Relaxed structures from a DFT study of interstitial Mo at the Frank partial of vacancy type in Si (Fd-3m)

They can include metastable forms and reference structures, such as a clean host or a free molecule. Learned potentials proposed many of the starting structures, and made any amorphous part.

The defect in the dipole's cell (MoSi616, charge +2, net moment 1.1 μB), relaxed in r2SCAN:
617
Lattice="21.269 -20.057 -2.2998 19.0102 20.057 1.6686 0 0 15.3992" pbc="T T T"
Si 34.006 -6.04 -0.567
Si 34.024 -3.64 -0.589
Si 36.263 -2.788 -0.606
Si 31.826 -7.046 -0.538
Si 29.478 -3.313 -0.543
Si 22.981 -13.409 -0.357
Si 23.001 -11.063 -0.364
Si 29.702 -10.621 -0.445
Si 25.226 -10.216 -0.395
Si 25.236 -7.872 -0.399
Si 20.726 -7.305 -0.359
Si 27.417 -6.922 -0.446
Si 20.717 -4.995 -0.36
Si 27.441 -4.581 -0.414
Si 22.919 -4.233 -0.37
Si 18.622 -1.138 -0.374
Si 18.43 -17.278 -0.325
Si 20.702 -16.532 -0.337
Si 20.727 -14.183 -0.334
Si 16.182 -13.311 -0.294
Si 16.191 -10.949 -0.289
Si 18.473 -10.339 -0.325
Si 18.487 -8.018 -0.337
Si 14.014 -6.871 -0.292
Si 14.031 -4.537 -0.331
Si 16.337 -4.164 -0.347
Si 22.852 -1.946 -0.287
Si 11.755 -9.699 -0.19
Si 11.722 -7.312 -0.16
Si 24.998 -1.156 -0.197
Si 24.764 1.113 -0.173
Si 7.348 -6.048 -0.08
Si 26.993 1.534 -0.113
Si 7.382 -3.633 -0.039
Si 9.652 -2.883 -0.045
Si 2.812 -0.385 0.049
Si 0.564 0.388 0.029
Si 7.308 0.433 0.134
Si 9.544 -0.352 0.244
Si 30.759 0.554 1.058
Si 32.888 -2.841 1.337
Si 13.189 -1.365 1.271
Si 32.952 -0.388 1.251
Si 39.697 -0.384 1.316
Si 37.452 0.395 1.299
Si 30.653 -6.364 1.394
Si 30.733 -3.911 1.386
Mo 29.192 -1.623 1.424
Si 15.468 -1.136 1.424
Si 30.593 3.012 1.392
Si 32.886 3.685 1.381
Si 32.915 6.102 1.417
Si 26.358 -13.285 1.541
Si 26.373 -10.917 1.529
Si 28.559 -9.932 1.488
Si 28.557 -7.554 1.486
Si 24.095 -7.194 1.538
Si 24.079 -4.868 1.548
Si 26.28 -4.001 1.538
Si 15.434 1.13 1.525
Si 28.549 7.377 1.495
Si 28.515 9.762 1.524
Si 21.852 -17.294 1.585
Si 24.111 -16.504 1.575
Si 17.311 -14.118 1.624
Si 24.128 -14.144 1.566
Si 19.586 -13.429 1.596
Si 19.606 -11.09 1.595
Si 21.858 -10.34 1.568
Si 15.109 -10.08 1.644
Si 21.87 -8.008 1.562
Si 15.103 -7.737 1.628
Si 17.393 -7.235 1.593
Si 17.415 -4.934 1.578
Si 19.638 -4.228 1.571
Si 12.96 -3.649 1.593
Si 19.65 -1.92 1.555
Si 26.396 -1.67 1.639
Si 21.805 -1.159 1.611
Si 17.544 1.947 1.596
Si 23.951 4.189 1.648
Si 26.248 4.604 1.643
Si 26.257 6.935 1.615
Si 21.79 10.359 1.65
Si 24.07 10.988 1.616
Si 24.082 13.348 1.628
Si 12.833 -10.621 1.719
Si 21.722 1.145 1.674
Si 17.357 4.228 1.676
Si 12.768 4.417 1.74
Si 19.557 5.003 1.663
Si 19.542 7.312 1.673
Si 14.982 7.805 1.716
Si 21.78 8.039 1.65
Si 15.009 10.167 1.722
Si 17.237 11.04 1.689
Si 17.264 13.393 1.691
Si 19.52 14.183 1.667
Si 19.549 16.534 1.677
Si 21.823 17.289 1.666
Si 8.405 -6.986 1.829
Si 10.651 -6.358 1.79
Si 10.655 -3.942 1.838
Si 27.79 0.37 1.785
Si 23.87 1.913 1.761
Si 12.793 6.797 1.758
Si 10.542 10.595 1.78
Si 3.964 -3.551 1.916
Si 6.236 -2.803 1.903
Si 3.988 2.792 1.949
Si 10.689 3.137 1.934
Si 6.225 3.647 1.938
Si 6.232 6.037 1.912
Si 8.412 7.034 1.879
Si 6.19 -0.392 2.034
Si 3.951 0.4 1.986
Si 10.564 0.674 2.225
Si 12.609 -0.119 3.138
Si 36.266 -2.787 3.243
Si 36.323 -0.392 3.216
Si 29.939 -0.318 3.172
Si 34.099 0.43 3.181
Si 31.829 -7.052 3.314
Si 34.007 -6.041 3.271
Si 34.026 -3.639 3.258
Si 29.367 -3.338 3.264
Si 34.024 2.844 3.293
Si 36.297 3.575 3.275
Si 29.701 -10.62 3.413
Si 27.392 -6.964 3.437
Si 16.473 -1.894 3.368
Si 14.224 1.584 3.443
Si 29.629 4.038 3.377
Si 29.625 6.445 3.406
Si 31.873 7.05 3.361
Si 18.43 -17.279 3.526
Si 20.701 -16.535 3.514
Si 20.724 -14.187 3.518
Si 22.978 -13.415 3.496
Si 22.994 -11.072 3.49
Si 18.479 -10.333 3.527
Si 25.217 -10.232 3.463
Si 18.493 -8.012 3.515
Si 25.217 -7.895 3.465
Si 20.733 -7.299 3.494
Si 20.727 -4.988 3.495
Si 27.404 -4.644 3.461
Si 14.031 -4.537 3.519
Si 16.338 -4.164 3.502
Si 22.932 -4.228 3.486
Si 22.893 -1.936 3.499
Si 25.055 -1.16 3.519
Si 18.624 -1.14 3.465
Si 18.555 1.162 3.522
Si 25.168 7.792 3.543
Si 25.163 10.134 3.534
Si 27.438 10.686 3.467
Si 16.194 -13.301 3.559
Si 16.198 -10.941 3.563
Si 14.015 -6.871 3.558
Si 24.968 1.111 3.641
Si 20.7 1.931 3.581
Si 27.33 3.715 3.571
Si 13.972 3.87 3.639
Si 20.656 4.24 3.581
Si 16.16 4.819 3.61
Si 22.873 4.96 3.573
Si 16.153 7.148 3.631
Si 22.884 7.262 3.571
Si 18.378 7.994 3.603
Si 18.392 10.328 3.608
Si 20.645 11.098 3.58
Si 13.886 13.266 3.647
Si 20.669 13.437 3.587
Si 16.116 14.135 3.62
Si 22.945 14.144 3.561
Si 16.139 16.499 3.616
Si 18.399 17.296 3.605
Si 11.756 -9.698 3.662
Si 11.723 -7.311 3.691
Si 11.654 7.489 3.696
Si 11.687 9.882 3.695
Si 13.864 10.886 3.653
Si 7.347 -6.047 3.77
Si 7.382 -3.632 3.811
Si 9.652 -2.883 3.804
Si 27.278 1.394 3.823
Si 9.553 6.311 3.805
Si 2.812 -0.385 3.9
Si 0.565 0.387 3.88
Si 7.361 2.867 3.867
Si 9.543 3.882 3.853
Si 7.307 0.434 3.984
Si 9.543 -0.351 4.093
Si 13.189 -1.365 5.119
Si 33.035 -0.413 5.1
Si 30.681 -6.325 5.233
Si 30.67 -3.88 5.162
Si 32.867 -2.853 5.166
Si 39.7 -0.384 5.168
Si 37.456 0.394 5.153
Si 30.873 0.521 5.157
Si 32.92 3.706 5.244
Si 28.594 -7.538 5.345
Si 15.469 -1.137 5.271
Si 30.651 3.02 5.284
Si 32.932 6.116 5.273
Si 21.853 -17.293 5.437
Si 24.112 -16.501 5.427
Si 24.131 -14.141 5.419
Si 19.59 -13.425 5.449
Si 26.361 -13.279 5.396
Si 19.611 -11.086 5.448
Si 26.382 -10.908 5.384
Si 21.863 -10.33 5.421
Si 28.567 -9.919 5.35
Si 21.877 -7.997 5.419
Si 17.393 -7.234 5.443
Si 24.1 -7.168 5.399
Si 17.415 -4.933 5.428
Si 24.1 -4.839 5.412
Si 19.638 -4.227 5.421
Si 26.289 -3.918 5.395
Si 12.961 -3.649 5.442
Si 19.673 -1.919 5.381
Si 21.836 -1.161 5.42
Si 15.433 1.13 5.372
Si 17.543 1.946 5.439
Si 28.551 7.383 5.352
Si 28.515 9.766 5.377
Si 17.315 -14.118 5.477
Si 15.107 -10.082 5.496
Si 15.102 -7.737 5.479
Si 26.122 -1.609 5.524
Si 21.763 1.142 5.484
Si 23.925 1.889 5.547
Si 17.358 4.227 5.523
Si 23.958 4.172 5.486
Si 26.251 4.589 5.49
Si 19.558 5.003 5.509
Si 26.264 6.924 5.457
Si 19.541 7.312 5.522
Si 21.779 8.038 5.498
Si 21.79 10.359 5.499
Si 17.237 11.04 5.538
Si 24.069 10.99 5.465
Si 24.082 13.35 5.478
Si 17.263 13.393 5.54
Si 19.52 14.184 5.517
Si 19.549 16.534 5.527
Si 21.823 17.29 5.516
Si 12.832 -10.625 5.571
Si 10.65 -6.358 5.64
Si 12.768 4.417 5.589
Si 12.793 6.797 5.607
Si 14.981 7.805 5.565
Si 15.009 10.166 5.57
Si 10.542 10.591 5.626
Si 8.404 -6.984 5.679
Si 10.655 -3.941 5.687
Si 8.411 7.035 5.733
Si 3.963 -3.55 5.766
Si 6.236 -2.802 5.753
Si 27.733 0.103 5.832
Si 3.951 0.401 5.838
Si 3.987 2.792 5.801
Si 10.689 3.137 5.784
Si 6.224 3.647 5.79
Si 6.231 6.038 5.766
Si 6.19 -0.392 5.884
Si 10.565 0.672 6.075
Si 29.728 -0.667 6.856
Si 12.611 -0.121 6.987
Si 34.011 -6.047 7.12
Si 34.012 -3.649 7.095
Si 29.577 -3.152 7.115
Si 36.256 -2.792 7.088
Si 36.334 -0.397 7.075
Si 34.113 0.418 7.054
Si 36.305 3.575 7.13
Si 31.835 -7.055 7.154
Si 16.486 -1.892 7.208
Si 34.038 2.836 7.152
Si 29.62 4.024 7.233
Si 31.869 7.045 7.214
Si 22.99 -13.394 7.346
Si 23.016 -11.043 7.34
Si 29.707 -10.623 7.266
Si 25.245 -10.179 7.312
Si 25.275 -7.821 7.312
Si 20.724 -7.305 7.347
Si 27.465 -6.822 7.276
Si 20.717 -4.996 7.347
Si 27.499 -4.442 7.295
Si 22.917 -4.229 7.341
Si 18.64 -1.14 7.299
Si 14.224 1.584 7.291
Si 29.62 6.434 7.257
Si 27.436 10.687 7.318
Si 18.437 -17.277 7.38
Si 20.708 -16.527 7.366
Si 20.734 -14.176 7.369
Si 16.181 -13.315 7.409
Si 16.19 -10.952 7.413
Si 18.472 -10.34 7.377
Si 18.485 -8.019 7.366
Si 14.014 -6.871 7.408
Si 14.031 -4.536 7.369
Si 16.338 -4.162 7.352
Si 22.779 -1.945 7.382
Si 24.891 -1.13 7.436
Si 18.573 1.162 7.353
Si 20.721 1.927 7.399
Si 27.319 3.687 7.409
Si 20.657 4.236 7.424
Si 22.874 4.95 7.412
Si 22.886 7.253 7.412
Si 25.169 7.788 7.383
Si 25.162 10.131 7.38
Si 20.644 11.097 7.429
Si 20.668 13.437 7.437
Si 22.944 14.146 7.41
Si 11.754 -9.699 7.512
Si 11.722 -7.312 7.54
Si 24.857 1.139 7.53
Si 13.973 3.871 7.488
Si 16.162 4.819 7.458
Si 16.152 7.148 7.48
Si 11.655 7.488 7.545
Si 18.377 7.994 7.452
Si 11.687 9.881 7.544
Si 18.391 10.328 7.457
Si 13.864 10.886 7.5
Si 13.884 13.266 7.492
Si 16.115 14.134 7.467
Si 16.139 16.499 7.466
Si 18.399 17.296 7.456
Si 7.346 -6.045 7.619
Si 7.381 -3.631 7.661
Si 9.652 -2.882 7.654
Si 0.566 0.387 7.733
Si 27.133 1.387 7.687
Si 7.362 2.866 7.718
Si 9.545 3.88 7.704
Si 9.554 6.309 7.657
Si 2.813 -0.385 7.752
Si 7.308 0.433 7.835
Si 9.545 -0.351 7.944
Si 30.726 0.379 8.837
Si 32.958 -0.422 8.928
Si 30.722 -3.892 9.047
Si 32.895 -2.862 9.029
Si 13.204 -1.365 8.968
Si 39.702 -0.385 9.022
Si 37.46 0.394 9.01
Si 30.701 -6.326 9.086
Si 15.487 -1.137 9.118
Si 30.616 2.927 9.1
Si 32.886 3.67 9.087
Si 32.916 6.089 9.121
Si 26.363 -13.271 9.243
Si 26.388 -10.896 9.23
Si 28.568 -9.9 9.191
Si 28.603 -7.511 9.186
Si 24.112 -7.151 9.24
Si 26.303 -3.871 9.235
Si 15.442 1.131 9.213
Si 28.545 7.377 9.2
Si 28.513 9.762 9.226
Si 21.856 -17.291 9.288
Si 24.114 -16.497 9.277
Si 17.311 -14.121 9.325
Si 24.134 -14.135 9.267
Si 19.588 -13.425 9.297
Si 19.613 -11.084 9.296
Si 21.867 -10.324 9.269
Si 15.102 -10.087 9.344
Si 21.885 -7.991 9.264
Si 15.096 -7.742 9.328
Si 17.386 -7.239 9.293
Si 17.409 -4.938 9.279
Si 24.115 -4.822 9.253
Si 19.63 -4.23 9.273
Si 12.961 -3.648 9.292
Si 19.624 -1.921 9.251
Si 21.77 -1.156 9.305
Si 21.697 1.146 9.348
Si 17.553 1.943 9.275
Si 23.942 4.183 9.343
Si 26.24 4.591 9.32
Si 26.256 6.924 9.299
Si 21.78 8.033 9.342
Si 21.79 10.355 9.346
Si 24.067 10.992 9.31
Si 24.08 13.351 9.325
Si 12.827 -10.632 9.418
Si 26.087 -1.575 9.378
Si 23.838 1.908 9.427
Si 17.359 4.224 9.37
Si 12.77 4.417 9.439
Si 19.558 4.999 9.355
Si 19.542 7.308 9.368
Si 14.982 7.805 9.414
Si 15.008 10.168 9.42
Si 17.237 11.039 9.388
Si 17.261 13.393 9.39
Si 19.518 14.183 9.367
Si 19.548 16.534 9.378
Si 21.822 17.289 9.368
Si 8.404 -6.983 9.528
Si 10.651 -6.357 9.489
Si 10.655 -3.939 9.537
Si 12.793 6.798 9.458
Si 10.546 10.593 9.475
Si 3.964 -3.552 9.616
Si 6.236 -2.803 9.603
Si 10.692 3.135 9.633
Si 6.225 3.647 9.641
Si 6.234 6.037 9.617
Si 8.414 7.034 9.586
Si 6.19 -0.393 9.735
Si 27.688 0.147 9.687
Si 3.951 0.4 9.689
Si 3.988 2.792 9.652
Si 10.571 0.671 9.924
Si 29.689 -0.663 10.693
Si 12.621 -0.118 10.834
Si 36.259 -2.79 10.946
Si 36.306 -0.395 10.916
Si 34.07 0.41 10.877
Si 31.836 -7.046 11.016
Si 34.014 -6.046 10.978
Si 34.021 -3.649 10.962
Si 29.562 -3.132 10.955
Si 34.024 2.826 10.993
Si 36.295 3.571 10.977
Si 29.708 -10.62 11.105
Si 27.464 -6.816 11.117
Si 27.5 -4.436 11.134
Si 16.477 -1.894 11.073
Si 14.239 1.585 11.139
Si 29.612 3.995 11.055
Si 29.617 6.415 11.097
Si 31.861 7.036 11.059
Si 18.43 -17.277 11.226
Si 20.704 -16.527 11.214
Si 20.733 -14.176 11.217
Si 22.989 -13.394 11.194
Si 23.017 -11.042 11.188
Si 18.471 -10.341 11.225
Si 25.246 -10.177 11.158
Si 18.484 -8.02 11.213
Si 25.276 -7.818 11.155
Si 20.724 -7.304 11.191
Si 20.722 -4.996 11.194
Si 14.028 -4.538 11.219
Si 16.334 -4.165 11.202
Si 22.924 -4.226 11.186
Si 22.769 -1.944 11.241
Si 18.628 -1.14 11.179
Si 18.539 1.162 11.213
Si 27.302 3.724 11.247
Si 25.161 7.799 11.223
Si 25.159 10.139 11.224
Si 27.435 10.689 11.165
Si 16.177 -13.317 11.256
Si 16.189 -10.954 11.261
Si 14.012 -6.872 11.258
Si 24.878 -1.124 11.301
Si 20.677 1.93 11.264
Si 13.976 3.87 11.338
Si 20.647 4.239 11.278
Si 16.164 4.817 11.308
Si 22.863 4.957 11.269
Si 16.154 7.147 11.33
Si 22.879 7.26 11.266
Si 18.38 7.991 11.301
Si 18.392 10.326 11.307
Si 20.645 11.095 11.278
Si 13.884 13.266 11.345
Si 20.668 13.435 11.286
Si 16.114 14.133 11.319
Si 22.944 14.143 11.261
Si 16.13 16.497 11.316
Si 18.393 17.295 11.305
Si 11.753 -9.7 11.359
Si 11.72 -7.312 11.389
Si 24.802 1.144 11.38
Si 11.655 7.49 11.397
Si 11.687 9.885 11.396
Si 13.865 10.886 11.352
Si 7.347 -6.047 11.469
Si 7.382 -3.632 11.511
Si 9.653 -2.883 11.504
Si 27.062 1.443 11.509
Si 9.558 6.305 11.505
Si 2.813 -0.386 11.603
Si 0.566 0.388 11.585
Si 7.363 2.865 11.567
Si 9.547 3.878 11.553
Si 7.31 0.432 11.683
Si 9.547 -0.352 11.792
Si 30.722 0.367 12.676
Si 13.192 -1.363 12.819
Si 32.958 -0.416 12.784
Si 30.683 -6.31 12.945
Si 30.696 -3.851 12.904
Si 32.889 -2.85 12.889
Si 39.69 -0.384 12.868
Si 37.442 0.394 12.852
Si 30.606 2.919 12.936
Si 32.877 3.666 12.93
Si 28.568 -9.913 13.031
Si 28.598 -7.529 13.023
Si 15.471 -1.136 12.975
Si 32.912 6.087 12.967
Si 28.542 7.379 13.037
Si 21.854 -17.292 13.135
Si 24.113 -16.5 13.124
Si 24.132 -14.139 13.115
Si 19.587 -13.425 13.145
Si 26.362 -13.277 13.088
Si 19.611 -11.085 13.143
Si 26.384 -10.905 13.075
Si 21.865 -10.326 13.115
Si 21.882 -7.991 13.11
Si 17.388 -7.238 13.141
Si 24.108 -7.154 13.083
Si 17.409 -4.937 13.126
Si 24.119 -4.822 13.1
Si 19.63 -4.23 13.119
Si 26.314 -3.873 13.083
Si 12.961 -3.648 13.142
Si 19.65 -1.922 13.118
Si 15.439 1.131 13.075
Si 17.549 1.946 13.145
Si 26.246 6.953 13.141
Si 28.512 9.763 13.071
Si 17.31 -14.12 13.172
Si 15.103 -10.086 13.192
Si 15.098 -7.741 13.177
Si 26.113 -1.564 13.224
Si 21.806 -1.159 13.186
Si 21.671 1.142 13.201
Si 17.357 4.227 13.225
Si 23.934 4.183 13.196
Si 26.222 4.632 13.152
Si 19.557 5.001 13.211
Si 19.542 7.31 13.222
Si 21.779 8.037 13.198
Si 21.79 10.358 13.198
Si 17.237 11.039 13.239
Si 24.069 10.987 13.164
Si 24.082 13.347 13.177
Si 17.261 13.392 13.241
Si 19.518 14.182 13.217
Si 19.547 16.533 13.226
Si 21.821 17.288 13.216
Si 12.828 -10.629 13.266
Si 10.651 -6.358 13.339
Si 23.803 1.907 13.284
Si 12.77 4.416 13.288
Si 12.794 6.797 13.307
Si 14.983 7.805 13.265
Si 15.008 10.168 13.271
Si 10.546 10.598 13.331
Si 8.404 -6.986 13.378
Si 10.655 -3.941 13.387
Si 8.414 7.035 13.429
Si 3.964 -3.552 13.465
Si 6.236 -2.804 13.453
Si 27.637 0.242 13.474
Si 3.954 0.401 13.536
Si 3.99 2.792 13.5
Si 10.692 3.135 13.484
Si 6.226 3.648 13.488
Si 6.235 6.038 13.462
Si 6.192 -0.393 13.583
Si 10.566 0.672 13.775
Si 29.603 -0.52 14.543
Si 12.611 -0.119 14.688
Si 34.069 0.418 14.733
Si 36.304 -0.394 14.77
Si 34.019 2.833 14.839
Si 36.292 3.573 14.826
Si 16.472 -1.893 14.921
Si 29.6 4.018 14.88
Si 29.613 6.43 14.938
Si 31.861 7.04 14.905
Si 14.227 1.584 14.993
Si 27.437 10.685 15.015
Si 18.556 1.164 15.078
Si 20.701 1.932 15.138
Si 27.284 3.795 15.077
Si 20.652 4.24 15.134
Si 22.868 4.962 15.125
Si 22.883 7.263 15.12
Si 25.167 7.79 15.088
Si 25.162 10.133 15.082
Si 20.645 11.097 15.13
Si 20.669 13.436 15.136
Si 22.945 14.143 15.11
Si 13.973 3.87 15.189
Si 16.162 4.819 15.16
Si 16.153 7.148 15.181
Si 11.655 7.489 15.246
Si 18.379 7.993 15.153
Si 11.688 9.883 15.246
Si 18.392 10.327 15.158
Si 13.865 10.887 15.204
Si 13.884 13.268 15.201
Si 16.114 14.134 15.171
Si 16.139 16.499 15.167
Si 18.398 17.295 15.155
Si 7.362 2.866 15.416
Si 9.545 3.88 15.402
Si 9.555 6.309 15.353
